DFT results

| Crystal | Symmetry | System | Functional | Remark | Distance from the Sn atom to its nearest neighbour, Zn (charge +1) [Å] | Displacement of the Sn atom from the lattice site (charge +1) [Å] | Distance from the Sn atom to its nearest neighbour, Zn (charge 0) [Å] | Displacement of the Sn atom from the lattice site (charge 0) [Å] |
|---|---|---|---|---|---|---|---|---|
| MgZnSe2 | P-4m2 | Sn on Se's site, an ordered alloy | HSE06 | this charge state isn't settled | 2.58 | 0.58 | 2.55 | 0.33 |